Calculated properties

At the r2SCAN+rVV10 level, La2Y2CBi2 [I4/mmm] shows a Vzz at the C nucleus of 0.71 ×10²¹ V/m², a ηQ(C) of 0.00, a Vzz at the Bi nucleus of -2.82 ×10²¹ V/m², a ηQ(Bi) of 0.00, a magnitude of CQ(Bi) of 28.8 MHz and a highest Bi NQR frequency of 4.79 MHz.

At the r2SCAN level, Mn5Ba6OS15 [C2221] shows a Vzz at the O nucleus of 7.17 ×10²¹ V/m², a ηQ(O) of 0.53, a magnitude of CQ(O) of 4.44 MHz and a highest O NQR frequency of 1.27 MHz.

At the r2SCAN+rVV10 level, Ag2S [P4/nmm] shows a Vzz at the Ag nucleus of -15.8 ×10²¹ V/m², a ηQ(Ag) of 0.10, a Vzz at the S nucleus of -1.32 ×10²¹ V/m², a ηQ(S) of 0.00, a magnitude of CQ(S) of 2.21 MHz and a highest S NQR frequency of 1.10 MHz.

According to r2SCAN, MnRh6SiAs3 [P-6m2] has a Vzz at the As nucleus of -7.90 ×10²¹ V/m², a ηQ(As) of 0.90, a magnitude of CQ(As) of 59.4 MHz and a highest As NQR frequency of 33.4 MHz.

At the r2SCAN level, TiAl5 [P6322] shows a Vzz at the Ti nucleus of 1.38 ×10²¹ V/m², a ηQ(Ti) of 0.00, a magnitude of CQ(Ti) of 8.27 MHz and a highest Ti NQR frequency of 1.77 MHz.

At the r2SCAN level, PdNiCuSe4 [Imma] shows a Vzz at the Cu nucleus of -0.51 ×10²¹ V/m², a ηQ(Cu) of 0.38, a magnitude of CQ(Cu) of 2.73 MHz, a highest Cu NQR frequency of 1.40 MHz, a Vzz at the Ni nucleus of -2.04 ×10²¹ V/m² and a ηQ(Ni) of 0.25.

According to r2SCAN, TcRb5O4F2 [Amm2] has a Vzz at the Tc nucleus of -3.58 ×10²¹ V/m², a ηQ(Tc) of 0.16, a magnitude of CQ(Tc) of 11.2 MHz, a highest Tc NQR frequency of 1.85 MHz, a Vzz at the F nucleus of 1.02 ×10²¹ V/m² and a ηQ(F) of 0.94.

At the r2SCAN level, BeSiAsP [Cc] shows a Vzz at the Be nucleus of -0.087 ×10²¹ V/m², a ηQ(Be) of 0.87, a magnitude of CQ(Be) of 0.112 MHz, a highest Be NQR frequency of 0.063 MHz, a Vzz at the Si nucleus of 0.27 ×10²¹ V/m² and a ηQ(Si) of 0.82.

According to r2SCAN, Mo2V [I4/mmm] has a Vzz at the V nucleus of -0.04 ×10²¹ V/m², a ηQ(V) of 0.00, a magnitude of CQ(V) of 0.056 MHz, a highest V NQR frequency of 0.012 MHz, a Vzz at the Mo nucleus of -0.17 ×10²¹ V/m² and a ηQ(Mo) of 0.00.

At the r2SCAN+rVV10 level, ZrSeS [P3m1] shows a Vzz at the Zr nucleus of -1.09 ×10²¹ V/m², a ηQ(Zr) of 0.00, a magnitude of CQ(Zr) of 4.64 MHz, a highest Zr NQR frequency of 1.39 MHz, a Vzz at the Se nucleus of -1.32 ×10²¹ V/m² and a ηQ(Se) of 0.00.

At the r2SCAN+rVV10 level, VCuRb2Te4 [Fddd] shows a Vzz at the Rb nucleus of -0.77 ×10²¹ V/m², a ηQ(Rb) of 0.61, a magnitude of CQ(Rb) of 2.48 MHz, a highest Rb NQR frequency of 1.32 MHz, a Vzz at the Cu nucleus of -0.70 ×10²¹ V/m² and a ηQ(Cu) of 0.49.

According to r2SCAN, ZnCu3Ba [P21/m] has a Vzz at the Ba nucleus of -4.83 ×10²¹ V/m², a ηQ(Ba) of 0.96, a magnitude of CQ(Ba) of 27.6 MHz, a highest Ba NQR frequency of 15.7 MHz, a Vzz at the Zn nucleus of -5.43 ×10²¹ V/m² and a ηQ(Zn) of 0.56.

At the r2SCAN+rVV10 level, InPbSeI [R3m] shows a Vzz at the Pb nucleus of 2.46 ×10²¹ V/m², a ηQ(Pb) of 0.00, a Vzz at the In nucleus of -2.20 ×10²¹ V/m², a ηQ(In) of 0.00, a magnitude of CQ(In) of 41.1 MHz and a highest In NQR frequency of 6.85 MHz.

At the r2SCAN level, Sr2Pt3CuGa4 [P-4m2] shows a Vzz at the Sr nucleus of 2.22 ×10²¹ V/m², a ηQ(Sr) of 0.51, a magnitude of CQ(Sr) of 16.4 MHz, a highest Sr NQR frequency of 2.67 MHz, a Vzz at the Cu nucleus of 3.90 ×10²¹ V/m² and a ηQ(Cu) of 0.00.

According to r2SCAN, RuMoNb14 [Cmmm] has a Vzz at the Mo nucleus of 4.72 ×10²¹ V/m², a ηQ(Mo) of 0.78, a magnitude of CQ(Mo) of 2.51 MHz, a highest Mo NQR frequency of 0.688 MHz, a Vzz at the Ru nucleus of -1.53 ×10²¹ V/m² and a ηQ(Ru) of 0.25.

At the r2SCAN level, NbAmYb2O6 [Pc] shows a Vzz at the Nb nucleus of -3.10 ×10²¹ V/m², a ηQ(Nb) of 0.36, a magnitude of CQ(Nb) of 24.0 MHz and a highest Nb NQR frequency of 3.96 MHz.

According to r2SCAN, HfNF [P21/c] has a Vzz at the Hf nucleus of 28.1 ×10²¹ V/m², a ηQ(Hf) of 0.56, a magnitude of CQ(Hf) of 2286 MHz, a highest Hf NQR frequency of 474 MHz, a Vzz at the N nucleus of 0.52 ×10²¹ V/m² and a ηQ(N) of 0.86.

At the r2SCAN level, NiZr2Ge [P21/m] shows a Vzz at the Ni nucleus of 0.58 ×10²¹ V/m², a ηQ(Ni) of 0.43, a magnitude of CQ(Ni) of 2.26 MHz, a highest Ni NQR frequency of 1.16 MHz, a Vzz at the Ge nucleus of -1.99 ×10²¹ V/m² and a ηQ(Ge) of 0.48.

According to r2SCAN, Ba2TaN3 [Cmcm] has a Vzz at the Ba nucleus of -7.28 ×10²¹ V/m², a ηQ(Ba) of 0.79, a magnitude of CQ(Ba) of 41.6 MHz, a highest Ba NQR frequency of 22.8 MHz, a Vzz at the Ta nucleus of -16.4 ×10²¹ V/m² and a ηQ(Ta) of 0.64.

At the r2SCAN+rVV10 level, La5RuBi2 [Pnma] shows a Vzz at the Ru nucleus of -8.64 ×10²¹ V/m², a ηQ(Ru) of 0.20, a magnitude of CQ(Ru) of 96.1 MHz, a highest Ru NQR frequency of 28.6 MHz, a Vzz at the Bi nucleus of -12.5 ×10²¹ V/m² and a ηQ(Bi) of 0.45.

According to r2SCAN, SnNi3S4 [C2] has a Vzz at the Sn nucleus of 1.06 ×10²¹ V/m² and a ηQ(Sn) of 0.94.

At the r2SCAN level, ZnZrHf2 [P4mm] shows a Vzz at the Zr nucleus of -0.89 ×10²¹ V/m², a ηQ(Zr) of 0.00, a magnitude of CQ(Zr) of 3.80 MHz, a highest Zr NQR frequency of 1.14 MHz, a Vzz at the Zn nucleus of -1.83 ×10²¹ V/m² and a ηQ(Zn) of 0.00.

At the r2SCAN+U level, MnYTeO6 [C2/c] shows a Vzz at the Te nucleus of 6.58 ×10²¹ V/m² and a ηQ(Te) of 0.10.

At the r2SCAN+rVV10 level, Ga2InRbCl8 [P-3] shows a Vzz at the Rb nucleus of 0.043 ×10²¹ V/m², a ηQ(Rb) of 0.00, a magnitude of CQ(Rb) of 0.140 MHz, a highest Rb NQR frequency of 0.070 MHz, a Vzz at the In nucleus of -3.42 ×10²¹ V/m² and a ηQ(In) of 0.00.

According to r2SCAN, Ru2HfY [P4/mmm] has a Vzz at the Ru nucleus of 1.04 ×10²¹ V/m², a ηQ(Ru) of 0.00, a magnitude of CQ(Ru) of 11.5 MHz and a highest Ru NQR frequency of 3.46 MHz.

At the r2SCAN level, Sr2Ni3RhAs4 [P-4m2] shows a Vzz at the Sr nucleus of -0.50 ×10²¹ V/m², a ηQ(Sr) of 0.50, a magnitude of CQ(Sr) of 3.70 MHz, a highest Sr NQR frequency of 0.604 MHz, a Vzz at the Rh nucleus of -3.56 ×10²¹ V/m² and a ηQ(Rh) of 0.00.

At the r2SCAN level, Sc6C2NS3 [C2/m] shows a Vzz at the C nucleus of 0.19 ×10²¹ V/m², a ηQ(C) of 0.00, a Vzz at the N nucleus of 0.15 ×10²¹ V/m², a ηQ(N) of 0.23, a magnitude of CQ(N) of 0.073 MHz and a highest N NQR frequency of 0.059 MHz.

According to r2SCAN, ZrZn2Sn [P4/mmm] has a Vzz at the Zr nucleus of -3.69 ×10²¹ V/m², a ηQ(Zr) of 0.00, a magnitude of CQ(Zr) of 15.7 MHz, a highest Zr NQR frequency of 4.71 MHz, a Vzz at the Zn nucleus of 4.90 ×10²¹ V/m² and a ηQ(Zn) of 0.69.

According to r2SCAN, Ni4CoMo [C2/m] has a Vzz at the Mo nucleus of 3.52 ×10²¹ V/m², a ηQ(Mo) of 0.95, a magnitude of CQ(Mo) of 1.87 MHz, a highest Mo NQR frequency of 0.499 MHz, a Vzz at the Co nucleus of 2.26 ×10²¹ V/m² and a ηQ(Co) of 0.79.

According to r2SCAN, Ag2Pt2Sr5 [Cmce] has a Vzz at the Ag nucleus of 1.45 ×10²¹ V/m² and a ηQ(Ag) of 0.81.

According to r2SCAN, Fe2NiSi [I4/mmm] has a Vzz at the Si nucleus of -0.82 ×10²¹ V/m² and a ηQ(Si) of 0.00.

According to r2SCAN, RhHgCsF6 [P312] has a Vzz at the F nucleus of 12.4 ×10²¹ V/m² and a ηQ(F) of 0.78.